In3BS3 (P21/m, no. 11) was studied in DFT-r2SCAN, where its magnetic moment equals 0.00 μB/atom.
Ge2SeCl2 (P-3m1, no. 164) was studied in r²SCAN+D4, where its magnetic moment equals 0.00 μB/atom.
Within r²SCAN+rVV10, MgLaAsI2 (P3m1, no. 156) is found to have a magnetic moment of 0.00 μB/atom.
PdBaNaH3 (P63/mmc, no. 194) was studied in DFT-r2SCAN, where its magnetic moment equals 0.00 μB/atom.
Within r²SCAN+U, PbNiO3 (R3c) is found to have a magnetic moment of 0.00 μB/atom.
Within DFT-r2SCAN, Al2Ga2Na (I4/mmm, no. 139) is found to have a magnetic moment of 0.00 μB/atom.
Within DFT-PBEsol, BaC6 (P6/mmm, no. 191) is found to have a magnetic moment of 0.00 μB/atom.
Within DFT-r2SCAN, MnWSb (F-43m, no. 216) is found to have a magnetic moment of 0.00 μB/atom.
Ca3N2 (Pbcn, no. 60) was studied in DFT-r2SCAN, where its magnetic moment equals 0.00 μB/atom.
Pb2I3Br (Pmn21, no. 31) was studied in r²SCAN+rVV10, where its magnetic moment equals 0.00 μB/atom.
Within DFT-r2SCAN, AgIn2S3Br (Imm2) is found to have a magnetic moment of 0.00 μB/atom.
SnSr2N (Cmcm, no. 63) was studied in rev-vdW-DF2, where its magnetic moment equals 0.00 μB/atom.